Formula	Symmetry	Theory	EB of the lowest-lying direct exciton [eV]
NH4I	Imm2	HSE06+BSE	0.625